Relaxed structures from a DFT study of the reaction O-SiMe3* + WF6 → O-WF5* + SiMe3F (inhibitor's displacement; following O-H* + SiMe3(NMe2) → O-SiMe3* + HNMe2; the grafted Si is bonded to one O of the surface) on hydroxylated α-Al2O3(0001), with 15.3 bridging OH per nm²

They can include metastable forms and reference structures, such as a clean host or a free molecule. Learned potentials proposed many of the starting structures, and made any amorphous part.

A slab (Al49F5H20O84W), relaxed in r2SCAN+rVV10 with the first 35 atoms held:
159
Lattice="12.5758 0 0 -6.2879 10.891 0 0 0 25" pbc="T T F"
Al 0.001 0 6
Al 8.085 1.556 6
Al 3.594 3.112 6
Al -0.897 4.668 6
Al 7.187 6.224 6
Al 2.696 7.78 6
Al -1.796 9.335 6
O 11.002 0.59 6.137
O 1.299 1.069 6.137
O 3.871 1.453 6.137
O 6.511 2.146 6.137
O 9.383 2.625 6.137
O -0.621 3.009 6.137
O 2.019 3.702 6.137
O 4.892 4.181 6.137
O 7.464 4.565 6.137
O -2.472 5.258 6.137
O 0.401 5.737 6.137
O 2.972 6.121 6.137
O 5.612 6.814 6.137
O -4.091 7.293 6.137
O -1.519 7.677 6.137
O 1.121 8.369 6.137
O 3.994 8.848 6.137
O 6.565 9.233 6.137
O -3.37 9.925 6.137
O -0.498 10.404 6.137
O 2.074 10.788 6.137
Al 5.39 1.038 7.002
Al 0.899 2.594 7.002
Al 8.984 4.149 7.002
Al 4.492 5.705 7.002
Al 0.001 7.261 7.002
Al -4.49 8.817 7.002
Al 3.594 10.373 7.002
Al 2.696 0.517 7.278
Al 10.778 2.075 7.279
Al 6.291 3.631 7.281
Al 1.797 5.188 7.279
Al -2.695 6.743 7.282
Al 5.391 8.299 7.284
Al 0.899 9.857 7.282
O 4.278 0.066 8.278
O 6.791 0.562 8.278
O 9.599 0.935 8.277
O -0.216 1.619 8.279
O 2.299 2.108 8.266
O 5.11 2.488 8.274
O 7.87 3.18 8.281
O 10.383 3.671 8.276
O 0.615 4.047 8.277
O 3.373 4.738 8.291
O 5.889 5.228 8.275
O 8.701 5.602 8.278
O -1.11 6.29 8.28
O 1.403 6.787 8.285
O 4.199 7.151 8.294
O 6.969 7.845 8.277
O -3.091 8.34 8.274
O -0.277 8.713 8.285
O 2.473 9.403 8.287
O 4.989 9.893 8.278
O -4.776 10.267 8.275
Al 3.601 3.097 9.14
Al -0.901 4.665 9.149
Al 8.089 1.56 9.156
Al 7.187 6.223 9.152
Al 2.691 7.79 9.161
Al -1.797 9.337 9.152
Al 6.288 10.883 9.154
Al 5.398 1.037 9.614
Al 0.883 2.57 9.593
Al 8.983 4.155 9.616
Al 4.493 5.707 9.618
Al -0.004 7.274 9.612
Al -4.491 8.821 9.611
Al 3.592 10.383 9.617
O 2.211 3.545 10.423
O 8.36 0.133 10.459
O 11.189 0.488 10.466
O 1.115 0.958 10.459
O 3.879 1.673 10.462
O 6.698 2.042 10.468
O 9.206 2.53 10.469
O -0.61 3.248 10.461
O 4.707 4.073 10.458
O 7.462 4.794 10.462
O -2.277 5.155 10.463
O 0.237 5.654 10.468
O 2.934 6.35 10.518
O 5.797 6.705 10.459
O 8.297 7.19 10.46
O -1.527 7.904 10.456
O 1.304 8.238 10.516
O 3.81 8.739 10.458
O 6.564 9.459 10.458
O -3.184 9.817 10.461
O -0.679 10.298 10.464
Al 1.814 5.084 11.27
Al 2.7 0.518 11.39
Al 10.792 2.093 11.399
Al 6.296 3.636 11.398
Al -2.705 6.752 11.386
Al 5.409 8.306 11.39
Al 0.899 9.872 11.399
Al 12.557 0.026 11.727
Al 8.07 1.587 11.731
Al 3.592 3.123 11.718
Al -0.912 4.723 11.729
Al 7.164 6.247 11.725
Al 2.709 7.837 11.747
Al -1.816 9.361 11.723
O 0.658 4.343 12.527
O 3.134 4.677 12.543
O 4.247 7.335 12.542
O 6.927 0.461 12.601
O 9.615 1.123 12.57
O -0.408 1.556 12.621
O 2.434 2.019 12.588
H 0.366 2.143 12.647
O 5.114 2.671 12.579
O 7.663 3.108 12.626
O -2.015 3.581 12.614
O 6.026 5.124 12.593
H 3.878 5.296 12.621
O 8.707 5.77 12.56
O -1.331 6.244 12.614
H -0.651 6.934 12.647
O 6.772 7.772 12.619
O -2.954 8.238 12.598
O -0.271 8.873 12.554
O 2.284 9.372 12.585
O 5.132 9.792 12.587
H 3.03 9.993 12.645
O -4.764 10.444 12.56
O -2.219 10.883 12.621
H 4.824 0.602 12.657
H 8.406 3.733 12.658
H 7.526 8.383 12.652
O 1.737 6.898 13.17
H 7.253 0.187 13.461
H 9.776 1.341 13.488
H 2.765 1.76 13.451
H 5.281 2.9 13.493
H -1.653 3.319 13.464
H 0.853 4.482 13.456
H 6.342 4.88 13.466
H 8.89 5.986 13.474
H 4.443 7.46 13.47
H -2.615 7.981 13.459
H -0.136 9.021 13.493
H 5.419 9.533 13.465
H -4.587 10.639 13.48
W 1.784 6.89 14.954
F 0.762 5.32 15.072
F 3.34 5.879 15.077
F 0.256 7.975 15.097
F 2.882 8.385 15.085
F 1.742 6.881 16.844

A slab (Al49F5H20O84W), relaxed in r2SCAN+rVV10 with the first 35 atoms held:
159
Lattice="12.5758 0 0 -6.2879 10.891 0 0 0 25" pbc="T T F"
Al 0.001 0 6
Al 8.085 1.556 6
Al 3.594 3.112 6
Al -0.897 4.668 6
Al 7.187 6.224 6
Al 2.696 7.78 6
Al -1.796 9.335 6
O 11.002 0.59 6.137
O 1.299 1.069 6.137
O 3.871 1.453 6.137
O 6.511 2.146 6.137
O 9.383 2.625 6.137
O -0.621 3.009 6.137
O 2.019 3.702 6.137
O 4.892 4.181 6.137
O 7.464 4.565 6.137
O -2.472 5.258 6.137
O 0.401 5.737 6.137
O 2.972 6.121 6.137
O 5.612 6.814 6.137
O -4.091 7.293 6.137
O -1.519 7.677 6.137
O 1.121 8.369 6.137
O 3.994 8.848 6.137
O 6.565 9.233 6.137
O -3.37 9.925 6.137
O -0.498 10.404 6.137
O 2.074 10.788 6.137
Al 5.39 1.038 7.002
Al 0.899 2.594 7.002
Al 8.984 4.149 7.002
Al 4.492 5.705 7.002
Al 0.001 7.261 7.002
Al -4.49 8.817 7.002
Al 3.594 10.373 7.002
Al 2.696 0.517 7.278
Al 10.778 2.075 7.279
Al 6.291 3.631 7.281
Al 1.797 5.188 7.279
Al -2.695 6.743 7.282
Al 5.391 8.299 7.284
Al 0.899 9.857 7.282
O 4.278 0.066 8.278
O 6.791 0.562 8.278
O 9.599 0.935 8.277
O -0.216 1.619 8.279
O 2.299 2.108 8.266
O 5.109 2.488 8.274
O 7.87 3.18 8.281
O 10.383 3.671 8.276
O 0.615 4.047 8.277
O 3.373 4.738 8.291
O 5.889 5.228 8.275
O 8.701 5.602 8.278
O -1.11 6.29 8.28
O 1.404 6.787 8.285
O 4.199 7.151 8.293
O 6.969 7.845 8.277
O -3.091 8.34 8.274
O -0.277 8.713 8.285
O 2.473 9.403 8.287
O 4.989 9.893 8.278
O -4.776 10.267 8.276
Al 3.601 3.097 9.14
Al -0.901 4.665 9.149
Al 8.089 1.56 9.156
Al 7.187 6.224 9.151
Al 2.691 7.79 9.161
Al -1.797 9.337 9.152
Al 6.288 10.882 9.154
Al 5.398 1.037 9.615
Al 0.883 2.57 9.594
Al 8.982 4.155 9.616
Al 4.493 5.707 9.618
Al -0.004 7.274 9.612
Al -4.491 8.821 9.61
Al 3.592 10.383 9.617
O 2.211 3.545 10.422
O 8.36 0.133 10.459
O 11.189 0.488 10.466
O 1.115 0.958 10.459
O 3.879 1.673 10.463
O 6.698 2.042 10.468
O 9.206 2.53 10.47
O -0.61 3.248 10.461
O 4.707 4.073 10.458
O 7.462 4.793 10.462
O -2.278 5.156 10.463
O 0.237 5.654 10.468
O 2.934 6.35 10.518
O 5.797 6.705 10.458
O 8.297 7.19 10.459
O -1.526 7.904 10.456
O 1.305 8.238 10.516
O 3.81 8.739 10.458
O 6.564 9.459 10.458
O -3.183 9.817 10.461
O -0.679 10.299 10.464
Al 1.814 5.084 11.27
Al 2.7 0.518 11.391
Al 10.793 2.093 11.399
Al 6.296 3.636 11.398
Al -2.705 6.752 11.386
Al 5.409 8.306 11.39
Al 0.899 9.872 11.399
Al 12.557 0.026 11.728
Al 8.07 1.588 11.731
Al 3.592 3.124 11.718
Al -0.913 4.723 11.729
Al 7.164 6.247 11.725
Al 2.709 7.837 11.747
Al -1.816 9.361 11.723
O 0.658 4.344 12.526
O 3.134 4.677 12.543
O 4.247 7.334 12.541
O 6.929 0.461 12.602
O 9.615 1.123 12.57
O -0.408 1.556 12.621
O 2.432 2.021 12.587
H 0.366 2.141 12.646
O 5.114 2.671 12.578
O 7.663 3.109 12.626
O -2.015 3.581 12.614
O 6.025 5.124 12.592
H 3.878 5.296 12.621
O 8.707 5.77 12.56
O -1.331 6.244 12.614
H -0.651 6.934 12.647
O 6.772 7.772 12.618
O -2.954 8.238 12.599
O -0.271 8.874 12.554
O 2.285 9.372 12.585
O 5.132 9.792 12.588
H 3.031 9.992 12.645
O -4.764 10.444 12.56
O -2.22 10.883 12.621
H 4.822 0.603 12.658
H 8.405 3.735 12.659
H 7.527 8.383 12.651
O 1.738 6.897 13.17
H 7.256 0.185 13.461
H 9.778 1.338 13.488
H 2.757 1.769 13.455
H 5.282 2.897 13.493
H -1.656 3.321 13.466
H 0.854 4.479 13.456
H 6.337 4.883 13.467
H 8.887 5.99 13.474
H 4.443 7.463 13.47
H -2.612 7.979 13.458
H -0.135 9.022 13.493
H 5.421 9.531 13.465
H -4.583 10.635 13.48
W 1.788 6.887 14.954
F 0.766 5.316 15.07
F 3.342 5.872 15.075
F 0.263 7.976 15.1
F 2.888 8.38 15.088
F 1.746 6.874 16.844

A slab (Al49F5H20O84W), relaxed in r2SCAN+rVV10 with the first 35 atoms held:
159
Lattice="12.5758 0 0 -6.2879 10.891 0 0 0 25" pbc="T T F"
Al 0.001 0 6
Al 8.085 1.556 6
Al 3.594 3.112 6
Al -0.897 4.668 6
Al 7.187 6.224 6
Al 2.696 7.78 6
Al -1.796 9.335 6
O 11.002 0.59 6.137
O 1.299 1.069 6.137
O 3.871 1.453 6.137
O 6.511 2.146 6.137
O 9.383 2.625 6.137
O -0.621 3.009 6.137
O 2.019 3.702 6.137
O 4.892 4.181 6.137
O 7.464 4.565 6.137
O -2.472 5.258 6.137
O 0.401 5.737 6.137
O 2.972 6.121 6.137
O 5.612 6.814 6.137
O -4.091 7.293 6.137
O -1.519 7.677 6.137
O 1.121 8.369 6.137
O 3.994 8.848 6.137
O 6.565 9.233 6.137
O -3.37 9.925 6.137
O -0.498 10.404 6.137
O 2.074 10.788 6.137
Al 5.39 1.038 7.002
Al 0.899 2.594 7.002
Al 8.984 4.149 7.002
Al 4.492 5.705 7.002
Al 0.001 7.261 7.002
Al -4.49 8.817 7.002
Al 3.594 10.373 7.002
Al 2.695 0.516 7.281
Al 10.777 2.073 7.282
Al 6.292 3.63 7.281
Al 1.797 5.19 7.278
Al -2.695 6.744 7.28
Al 5.391 8.299 7.282
Al 0.898 9.855 7.283
O 4.274 0.068 8.284
O 6.788 0.559 8.282
O 9.597 0.934 8.282
O -0.217 1.625 8.287
O 2.296 2.114 8.277
O 5.107 2.486 8.277
O 7.873 3.174 8.284
O 10.389 3.665 8.28
O 0.613 4.045 8.282
O 3.375 4.733 8.28
O 5.893 5.225 8.273
O 8.703 5.598 8.276
O -1.111 6.29 8.278
O 1.4 6.786 8.278
O 4.208 7.155 8.277
O 6.97 7.844 8.277
O -3.095 8.341 8.273
O -0.283 8.715 8.28
O 2.475 9.404 8.282
O 4.99 9.895 8.278
O -4.78 10.27 8.279
Al 3.599 3.108 9.136
Al -0.9 4.669 9.144
Al 7.192 6.221 9.15
Al 8.087 1.552 9.163
Al 2.699 7.789 9.155
Al -1.801 9.334 9.158
Al 6.282 10.887 9.156
Al 5.391 1.034 9.619
Al 0.891 2.582 9.603
Al 8.984 4.142 9.616
Al 4.505 5.708 9.601
Al -0.006 7.278 9.608
Al -4.499 8.818 9.61
Al 3.588 10.375 9.623
O 4.712 4.067 10.446
O 2.968 6.356 10.442
O -1.535 7.906 10.442
O 8.359 0.122 10.473
O 11.184 0.482 10.474
O 1.104 0.962 10.472
O 3.856 1.679 10.47
O 6.697 2.034 10.47
O 9.211 2.523 10.482
O -0.59 3.24 10.506
O 2.195 3.587 10.456
O 7.465 4.785 10.461
O -2.275 5.142 10.45
O 0.233 5.638 10.467
O 5.803 6.695 10.454
O 8.296 7.185 10.456
O 1.304 8.246 10.484
O 3.8 8.74 10.463
O 6.553 9.448 10.462
O -3.194 9.816 10.465
O -0.69 10.299 10.475
Al 1.844 5.203 11.287
Al 2.679 0.513 11.385
Al 10.795 2.079 11.429
Al 6.298 3.626 11.395
Al -2.704 6.749 11.367
Al 5.383 8.278 11.398
Al 0.896 9.858 11.412
Al 8.072 1.574 11.742
Al 3.596 3.128 11.696
Al -0.907 4.712 11.711
Al 7.168 6.237 11.723
Al 2.665 7.799 11.748
Al -1.825 9.37 11.74
Al 6.24 10.865 11.727
O 3.195 4.676 12.53
O -1.312 6.254 12.548
H -0.646 6.96 12.541
O 4.214 7.308 12.515
O -0.281 8.883 12.543
O 4.033 0.018 12.617
O 6.929 0.452 12.601
O 9.616 1.123 12.587
O 2.36 2.089 12.603
O 5.101 2.655 12.573
O 7.659 3.102 12.627
O -1.976 3.582 12.627
O 6.027 5.112 12.59
H 3.941 5.296 12.603
O 8.717 5.761 12.551
O 6.764 7.754 12.617
O -2.955 8.232 12.6
H 7.521 8.362 12.648
O 2.255 9.308 12.634
O 5.112 9.751 12.598
O -4.774 10.452 12.559
H 4.791 0.625 12.664
O -0.429 1.485 12.659
H 0.429 1.925 12.702
H 8.397 3.734 12.658
O 0.711 4.4 12.683
O 1.584 6.597 12.704
H 3.02 9.904 12.692
H 1.083 3.522 12.884
H 7.206 0.165 13.473
H 9.775 1.336 13.507
H 2.668 1.871 13.489
H 5.252 2.897 13.487
H -1.665 3.41 13.52
H 6.343 4.869 13.463
H 8.907 5.97 13.466
H 4.32 7.312 13.468
H -2.609 7.964 13.455
H -0.016 8.759 13.46
H 5.413 9.471 13.465
H -4.573 10.581 13.485
W 1.353 5.751 14.379
F 3.118 6.344 14.698
F 0.534 7.441 14.709
F 1.967 4.024 14.804
F -0.363 5.116 14.788
F 1.42 5.908 16.252

A slab (Al49C3F6H29O84SiW), relaxed in r2SCAN+rVV10 with the first 35 atoms held:
173
Lattice="12.5758 0 0 -6.2879 10.891 0 0 0 25" pbc="T T F"
Al 0.001 0 6
Al 8.085 1.556 6
Al 3.594 3.112 6
Al -0.897 4.668 6
Al 7.187 6.224 6
Al 2.696 7.78 6
Al -1.796 9.335 6
O 11.002 0.59 6.137
O 1.299 1.069 6.137
O 3.871 1.453 6.137
O 6.511 2.146 6.137
O 9.383 2.625 6.137
O -0.621 3.009 6.137
O 2.019 3.702 6.137
O 4.892 4.181 6.137
O 7.464 4.565 6.137
O -2.472 5.258 6.137
O 0.401 5.737 6.137
O 2.972 6.121 6.137
O 5.612 6.814 6.137
O -4.091 7.293 6.137
O -1.519 7.677 6.137
O 1.121 8.369 6.137
O 3.994 8.848 6.137
O 6.565 9.233 6.137
O -3.37 9.925 6.137
O -0.498 10.404 6.137
O 2.074 10.788 6.137
Al 5.39 1.038 7.002
Al 0.899 2.594 7.002
Al 8.984 4.149 7.002
Al 4.492 5.705 7.002
Al 0.001 7.261 7.002
Al -4.49 8.817 7.002
Al 3.594 10.373 7.002
Al 2.696 0.519 7.279
Al 10.78 2.075 7.28
Al 6.289 3.631 7.281
Al 1.797 5.188 7.283
Al -2.694 6.742 7.28
Al 5.39 8.298 7.283
Al 0.899 9.854 7.281
O 4.276 0.065 8.277
O 6.79 0.56 8.278
O 9.598 0.933 8.279
O -0.215 1.622 8.278
O 2.298 2.115 8.276
O 5.106 2.489 8.278
O 7.869 3.177 8.281
O 10.381 3.671 8.276
O 0.616 4.048 8.28
O 3.376 4.736 8.285
O 5.89 5.225 8.274
O 8.7 5.6 8.278
O -1.111 6.287 8.283
O 1.4 6.784 8.286
O 4.202 7.153 8.29
O 6.971 7.845 8.277
O -3.091 8.338 8.275
O -0.28 8.711 8.28
O 2.475 9.401 8.283
O 4.992 9.894 8.277
O -4.774 10.269 8.277
Al 0.002 0.001 9.148
Al 3.594 3.11 9.148
Al -0.897 4.664 9.149
Al 7.185 6.22 9.147
Al -1.792 9.334 9.145
Al 8.088 1.555 9.151
Al 2.692 7.783 9.166
Al 5.391 1.038 9.609
Al 0.898 2.597 9.611
Al 8.982 4.15 9.61
Al 4.482 5.706 9.618
Al 0.001 7.26 9.616
Al -4.492 8.817 9.607
Al 3.591 10.372 9.612
O 8.363 0.12 10.467
O 11.185 0.48 10.466
O 1.112 0.965 10.464
O 3.872 1.673 10.46
O 6.697 2.033 10.469
O 9.198 2.52 10.465
O -0.627 3.234 10.453
O 2.211 3.585 10.462
O 4.712 4.075 10.463
O 7.466 4.787 10.464
O -2.285 5.149 10.464
O 0.226 5.643 10.489
O 2.95 6.337 10.5
O 5.804 6.698 10.452
O 8.299 7.188 10.461
O -1.525 7.898 10.457
O 1.304 8.246 10.492
O 3.799 8.74 10.459
O 6.565 9.458 10.455
O -3.187 9.815 10.461
O -0.682 10.3 10.458
Al 2.695 0.516 11.383
Al 10.782 2.076 11.386
Al 6.295 3.629 11.386
Al 1.808 5.167 11.419
Al -2.699 6.742 11.381
Al 5.394 8.3 11.366
Al 0.904 9.852 11.387
Al 12.553 0.018 11.719
Al 8.065 1.574 11.723
Al 3.584 3.119 11.712
Al -0.918 4.694 11.716
Al 7.163 6.247 11.718
Al -1.821 9.358 11.707
Al 2.675 7.78 11.759
O 0.628 4.204 12.522
O 4.259 7.314 12.503
O -0.28 8.881 12.546
O 6.943 0.439 12.612
O 9.607 1.11 12.578
O -0.417 1.543 12.626
O 2.447 2 12.6
H 0.342 2.152 12.624
O 5.121 2.65 12.568
O 7.668 3.099 12.628
O -2.042 3.565 12.601
H 8.425 3.71 12.643
O 3.184 4.629 12.623
O 6.049 5.109 12.618
H 3.924 5.259 12.644
O 8.706 5.77 12.565
O -1.32 6.217 12.628
H -0.597 6.866 12.616
O 6.767 7.77 12.618
O -2.946 8.228 12.599
H 7.52 8.384 12.645
O 2.281 9.318 12.64
O 5.132 9.779 12.588
O -4.769 10.434 12.565
O -2.22 10.874 12.623
H 4.818 0.602 12.651
H 3.044 9.923 12.657
O 1.629 6.681 12.821
H 7.34 0.155 13.439
H 2.82 1.716 13.438
H -1.68 3.294 13.448
H 0.822 4.336 13.448
H 6.474 4.809 13.425
H 4.489 7.434 13.421
H -2.57 7.957 13.439
H 5.488 9.486 13.429
H 9.756 1.407 13.475
H 5.264 2.931 13.471
H 8.871 6.032 13.471
H -0.16 9.162 13.452
H -4.594 10.69 13.47
Si 1.655 6.678 14.469
H -0.584 7.725 14.935
H 1.851 4.202 14.995
H 4.098 6.419 15.041
H 3.617 8.143 15.009
H 0.737 8.921 15.094
H 0.153 4.755 15.16
F 1.128 1.473 15.251
C 1.204 5.035 15.287
C 3.298 7.128 15.266
C 0.446 7.88 15.26
F 11.182 2.274 15.361
F 5.502 10.614 15.408
H 3.15 7.111 16.349
H 0.474 7.718 16.342
W -0.294 1.202 16.383
H 1.347 5.185 16.361
F 0.77 0.148 17.446
F 0.192 2.673 17.369
F 10.879 0.897 17.533

A slab (Al49C3F6H29O84SiW), relaxed in r2SCAN+rVV10 with the first 35 atoms held:
173
Lattice="12.5758 0 0 -6.2879 10.891 0 0 0 25" pbc="T T F"
Al 0.001 0 6
Al 8.085 1.556 6
Al 3.594 3.112 6
Al -0.897 4.668 6
Al 7.187 6.224 6
Al 2.696 7.78 6
Al -1.796 9.335 6
O 11.002 0.59 6.137
O 1.299 1.069 6.137
O 3.871 1.453 6.137
O 6.511 2.146 6.137
O 9.383 2.625 6.137
O -0.621 3.009 6.137
O 2.019 3.702 6.137
O 4.892 4.181 6.137
O 7.464 4.565 6.137
O -2.472 5.258 6.137
O 0.401 5.737 6.137
O 2.972 6.121 6.137
O 5.612 6.814 6.137
O -4.091 7.293 6.137
O -1.519 7.677 6.137
O 1.121 8.369 6.137
O 3.994 8.848 6.137
O 6.565 9.233 6.137
O -3.37 9.925 6.137
O -0.498 10.404 6.137
O 2.074 10.788 6.137
Al 5.39 1.038 7.002
Al 0.899 2.594 7.002
Al 8.984 4.149 7.002
Al 4.492 5.705 7.002
Al 0.001 7.261 7.002
Al -4.49 8.817 7.002
Al 3.594 10.373 7.002
Al 2.695 0.519 7.279
Al 10.78 2.075 7.28
Al 6.289 3.632 7.28
Al 1.798 5.189 7.283
Al -2.694 6.742 7.281
Al 5.39 8.298 7.283
Al 0.9 9.854 7.28
O 4.276 0.065 8.277
O 6.79 0.56 8.277
O 9.598 0.933 8.278
O -0.215 1.622 8.278
O 2.298 2.115 8.275
O 5.106 2.489 8.278
O 7.869 3.177 8.281
O 10.381 3.672 8.276
O 0.616 4.048 8.28
O 3.376 4.737 8.285
O 5.89 5.225 8.274
O 8.7 5.601 8.279
O -1.111 6.287 8.283
O 1.401 6.784 8.286
O 4.202 7.153 8.29
O 6.971 7.845 8.278
O -3.091 8.338 8.276
O -0.28 8.711 8.28
O 2.475 9.4 8.283
O 4.992 9.894 8.277
O -4.774 10.268 8.277
Al 0.002 0.001 9.149
Al 3.594 3.111 9.147
Al -0.897 4.664 9.149
Al 7.185 6.22 9.148
Al -1.793 9.334 9.144
Al 8.087 1.555 9.15
Al 2.692 7.784 9.167
Al 5.391 1.038 9.608
Al 0.899 2.597 9.611
Al 8.981 4.151 9.61
Al 4.483 5.706 9.618
Al 0.001 7.259 9.616
Al -4.493 8.817 9.607
Al 3.591 10.372 9.612
O -0.628 3.235 10.449
O 8.362 0.12 10.463
O 11.187 0.478 10.465
O 1.112 0.965 10.462
O 3.872 1.672 10.46
O 6.697 2.033 10.467
O 9.198 2.521 10.465
O 2.213 3.586 10.459
O 4.712 4.075 10.463
O 7.465 4.787 10.464
O -2.286 5.148 10.467
O 0.225 5.643 10.489
O 2.95 6.338 10.5
O 5.805 6.698 10.453
O 8.3 7.189 10.462
O -1.523 7.899 10.459
O 1.304 8.245 10.493
O 3.8 8.742 10.461
O 6.565 9.458 10.456
O -3.187 9.814 10.462
O -0.681 10.299 10.457
Al 2.692 0.516 11.382
Al 10.784 2.076 11.381
Al 6.294 3.628 11.386
Al 1.808 5.168 11.418
Al -2.699 6.743 11.382
Al 5.394 8.302 11.368
Al 0.905 9.852 11.386
Al 12.554 0.02 11.723
Al 8.067 1.576 11.722
Al 3.583 3.118 11.711
Al -0.918 4.694 11.717
Al 7.163 6.245 11.719
Al -1.819 9.357 11.706
Al 2.674 7.78 11.76
O 0.629 4.204 12.516
O 4.259 7.317 12.503
O 6.941 0.442 12.603
H 4.828 0.606 12.626
O 9.61 1.104 12.565
O -0.419 1.547 12.621
O 2.44 2.002 12.598
H 0.342 2.152 12.625
O 5.12 2.649 12.568
O 7.667 3.098 12.629
O -2.037 3.562 12.61
H 8.423 3.71 12.648
O 3.185 4.628 12.623
O 6.045 5.11 12.618
H 3.927 5.255 12.643
O 8.706 5.771 12.566
O -1.319 6.218 12.629
H -0.596 6.866 12.617
O 6.769 7.77 12.619
O -2.943 8.229 12.605
H 7.524 8.382 12.643
O -0.28 8.884 12.551
O 2.281 9.32 12.638
O 5.139 9.781 12.602
O -4.766 10.437 12.563
O -2.213 10.881 12.616
H 3.042 9.926 12.653
O 1.632 6.677 12.822
H 7.315 0.164 13.442
H 2.802 1.716 13.439
H -1.641 3.267 13.434
H 0.827 4.317 13.443
H 6.463 4.814 13.431
H 4.488 7.433 13.422
H -2.554 7.946 13.436
H 5.518 9.476 13.43
H 9.779 1.355 13.473
H 5.252 2.946 13.468
H 8.87 6.033 13.471
H -0.16 9.177 13.454
H -4.598 10.682 13.473
Si 1.67 6.649 14.471
H 1.798 4.172 15
H 4.115 6.309 14.991
H -0.524 7.781 14.962
H 0.111 4.761 15.143
H 3.674 8.042 15.058
H 0.848 8.921 15.079
F 5.458 0.028 15.176
F 2.841 0.414 15.331
C 1.165 5.02 15.281
C 3.334 7.023 15.265
C 0.517 7.898 15.272
F 4.469 2.404 15.543
H 3.202 6.953 16.348
W 4.306 0.773 16.392
H 1.302 5.169 16.356
H 0.553 7.75 16.355
F -2.178 10.024 17.193
F 5.732 1.178 17.477
F 3.197 1.532 17.648

A slab (Al49C3F6H29O84SiW), relaxed in r2SCAN+rVV10 with the first 35 atoms held:
173
Lattice="12.5758 0 0 -6.2879 10.891 0 0 0 25" pbc="T T F"
Al 0.001 0 6
Al 8.085 1.556 6
Al 3.594 3.112 6
Al -0.897 4.668 6
Al 7.187 6.224 6
Al 2.696 7.78 6
Al -1.796 9.335 6
O 11.002 0.59 6.137
O 1.299 1.069 6.137
O 3.871 1.453 6.137
O 6.511 2.146 6.137
O 9.383 2.625 6.137
O -0.621 3.009 6.137
O 2.019 3.702 6.137
O 4.892 4.181 6.137
O 7.464 4.565 6.137
O -2.472 5.258 6.137
O 0.401 5.737 6.137
O 2.972 6.121 6.137
O 5.612 6.814 6.137
O -4.091 7.293 6.137
O -1.519 7.677 6.137
O 1.121 8.369 6.137
O 3.994 8.848 6.137
O 6.565 9.233 6.137
O -3.37 9.925 6.137
O -0.498 10.404 6.137
O 2.074 10.788 6.137
Al 5.39 1.038 7.002
Al 0.899 2.594 7.002
Al 8.984 4.149 7.002
Al 4.492 5.705 7.002
Al 0.001 7.261 7.002
Al -4.49 8.817 7.002
Al 3.594 10.373 7.002
Al 2.695 0.519 7.279
Al 10.78 2.075 7.28
Al 6.289 3.632 7.28
Al 1.798 5.189 7.283
Al -2.694 6.742 7.281
Al 5.39 8.298 7.283
Al 0.9 9.854 7.281
O 4.276 0.065 8.277
O 6.79 0.56 8.277
O 9.598 0.933 8.278
O -0.215 1.622 8.278
O 2.298 2.115 8.275
O 5.107 2.489 8.278
O 7.869 3.177 8.281
O 10.381 3.672 8.276
O 0.616 4.048 8.279
O 3.376 4.737 8.284
O 5.89 5.225 8.274
O 8.7 5.601 8.279
O -1.111 6.287 8.283
O 1.401 6.784 8.286
O 4.202 7.153 8.29
O 6.971 7.845 8.278
O -3.091 8.338 8.276
O -0.28 8.711 8.281
O 2.475 9.4 8.283
O 4.992 9.894 8.277
O -4.774 10.268 8.277
Al 0.002 0.001 9.149
Al 3.594 3.111 9.147
Al -0.897 4.664 9.149
Al 7.184 6.22 9.148
Al -1.793 9.334 9.145
Al 8.087 1.555 9.15
Al 2.693 7.784 9.167
Al 5.391 1.038 9.608
Al 0.898 2.596 9.61
Al 8.981 4.151 9.61
Al 4.483 5.707 9.618
Al 0.001 7.259 9.616
Al -4.493 8.817 9.607
Al 3.591 10.372 9.612
O -0.628 3.235 10.449
O 8.362 0.12 10.464
O 11.187 0.478 10.465
O 1.112 0.965 10.462
O 3.872 1.672 10.46
O 6.697 2.034 10.467
O 9.198 2.522 10.465
O 2.213 3.586 10.458
O 4.712 4.076 10.463
O 7.465 4.788 10.465
O -2.286 5.148 10.467
O 0.225 5.644 10.488
O 2.95 6.338 10.5
O 5.804 6.699 10.453
O 8.3 7.189 10.462
O -1.523 7.899 10.459
O 1.304 8.245 10.494
O 3.8 8.741 10.461
O 6.565 9.458 10.457
O -3.186 9.814 10.462
O -0.681 10.3 10.457
Al 2.693 0.516 11.381
Al 10.784 2.077 11.381
Al 6.294 3.628 11.386
Al 1.808 5.167 11.416
Al -2.699 6.743 11.382
Al 5.394 8.302 11.368
Al 0.905 9.852 11.387
Al 12.554 0.02 11.723
Al 8.067 1.576 11.722
Al 3.583 3.118 11.71
Al -0.918 4.694 11.717
Al 7.163 6.246 11.719
Al -1.819 9.358 11.707
Al 2.674 7.78 11.761
O 0.63 4.203 12.514
O 4.259 7.319 12.504
O 6.94 0.442 12.603
H 4.829 0.605 12.628
O 9.61 1.105 12.566
O -0.418 1.547 12.621
O 2.439 2.003 12.595
H 0.342 2.153 12.624
O 5.12 2.65 12.567
O 7.667 3.098 12.629
O -2.036 3.562 12.611
H 8.422 3.71 12.649
O 3.183 4.627 12.624
O 6.045 5.11 12.618
H 3.924 5.255 12.643
O 8.707 5.771 12.566
O -1.319 6.218 12.629
H -0.595 6.866 12.618
O 6.769 7.77 12.62
O -2.942 8.229 12.606
H 7.524 8.382 12.644
O -0.28 8.885 12.553
O 2.282 9.321 12.636
O 5.139 9.782 12.602
O -4.766 10.438 12.564
O -2.213 10.881 12.616
H 3.043 9.927 12.651
O 1.632 6.677 12.823
H 7.312 0.168 13.445
H 2.797 1.715 13.437
H -1.639 3.266 13.434
H 0.829 4.317 13.44
H 6.464 4.814 13.431
H 4.487 7.428 13.424
H -2.551 7.945 13.435
H 5.516 9.477 13.43
H 9.779 1.355 13.473
H 5.252 2.953 13.465
H 8.869 6.034 13.472
H -0.16 9.179 13.455
H -4.598 10.682 13.473
Si 1.673 6.646 14.471
H 4.109 6.197 14.945
H 1.687 4.172 15.047
H -0.465 7.86 15.006
H 0.945 8.961 15.027
H 0.02 4.826 15.097
H 3.732 7.938 15.108
F 5.462 0.086 15.206
F 2.859 0.516 15.334
C 1.075 5.048 15.281
C 3.357 6.922 15.265
C 0.59 7.957 15.271
F 4.516 2.488 15.528
H 3.232 6.802 16.345
W 4.319 0.875 16.403
H 1.169 5.211 16.359
H 0.664 7.844 16.357
F -2.198 10.149 17.24
F 5.746 1.276 17.489
F 3.21 1.679 17.631
